First-principles data

With transition-state theory on r²SCAN+rVV10, we obtain for the reaction [C2H5O]* + Ru(tmm)(CO)3 → [C2H5O]Ru(tmm)(CO)2* + CO (Ru(tmm)(CO)3 = tricarbonyl(trimethylenemethane)ruthenium) at a full inhibitor layer of ethanol (bound by EtOH + OH* → C2H5O* + H2O; 5.9 per nm²) on amorphous HfO<sub>2</sub> with 6.7 OH/nm² (1.19 nm² cell, gas at 10 Pa) (remark: not checked against measurements; one patch of a glass that a learned potential made; with estimated vibrations) a log10 of the frequency factor for desorption of the gaseous product in s⁻¹ at 250 °C of 13.9. With transition-state theory on r²SCAN+rVV10, we obtain for the reaction Ge-H* + SiH4 → Ge-SiH3* + H2 on Ge(100)-(2×1), with one H on each dimer atom (1.28 nm² cell, gas at 10 Pa) (remark: not checked against measurements; other bonds change too) a log10 of the frequency factor for desorption of the gaseous product in s⁻¹ at 250 °C of 11.6 and a log10 of the first-order rate constant for desorption of the gaseous product in s⁻¹ at 250 °C of 12.3. With transition-state theory on r²SCAN+rVV10, we obtain for the reaction O-H* + SiH4 → O-SiH3* + H2 on methyl-functionalized amorphous SiO<sub>2</sub> (model of SiOCH) with 2.8 Si-CH<sub>3</sub>/nm² and 1.4 OH/nm² (1.45 nm² cell, gas at 10 Pa) (remark: not checked against measurements; one patch of a glass that a learned potential made; the slab may have a lower form) a log10 of the frequency factor for desorption of the gaseous product in s⁻¹ at 250 °C of 11.9 and a log10 of the first-order rate constant for desorption of the gaseous product in s⁻¹ at 250 °C of 12.4. Calculations on the reaction Si-H* + AcOH → Si-OAc* + H2 (AcOH = acetic acid) on H/Si(100)-(2×1) at one H per dimer atom (1.18 nm² cell, gas at 10 Pa) with transition-state theory on r²SCAN+rVV10 (remark: not checked against measurements) yield a log10 of the frequency factor for desorption of the gaseous product in s⁻¹ at 250 °C of 12.4 and a log10 of the first-order rate constant for desorption of the gaseous product in s⁻¹ at 250 °C of 12.8.